[vdW-DF3-opt1] delafossite YCuO2 (R-3m), +2% biaxial strain in the (11-20) plane, other dimensions held: strain-induced change in total energy = 10.82 meV atom⁻¹, average in-plane normal stress (+ tensile, − compressive) = 6.115 GPa
[PBEsol] cubic ScNbRu4 (#216), at the lattice parameters of ScNbCo4: calculated band gap = 0.0 eV
[HSE06] monoclinic LaScNi2Ga2 (#12): density of states within about 0.4 eV of the Fermi energy = 0.602 states/eV per atom
[r2SCAN] orthorhombic Sc3Ni6Zn2In (#71): calculated band gap = 0.0 eV